Cs2Au3 (space group Immm, No. 71) was studied in r²SCAN+rVV10, where its calculated band gap E_g equals 0.00 eV.
Te2SeO7 (space group P-1, No. 2) was studied in r²SCAN+D4, where its calculated band gap E_g equals 3.40 eV.
Cs2Te (space group Pnma) was studied in HSE, where its calculated band gap E_g equals 2.56 eV. When it is measured, the band gap is 3.3 eV.
HgIO3 (space group P-1, No. 2) was studied in HSE, where its calculated band gap E_g equals 3.72 eV.